Computed values

* amorphous phase of In-Ga-Zn-O with 3:1:1 cation stoichiometry, O atom (bonded to 3 In and 1 Ga; 3.28 Å from the defect) at interstitial H (charge -1; as H on metal; nearest metals In at 1.9 Å, In at 2.0 Å, Zn at 2.7 Å, Ga at 2.9 Å and In at 3.4 Å): r2SCAN meta-GGA (remark: not checked against measurements; a learned potential made the glass; usually not the lowest form at this charge; without the cell's charged background, about 0.2 eV higher per unit of positive charge; with the core hole its sign may differ) initial-state O 1s core-level binding energy shift relative to the O average in the defect-free film 0.18 eV, initial-state contribution to the O 1s binding energy shift, referenced to the same atom with no defect present -0.03 eV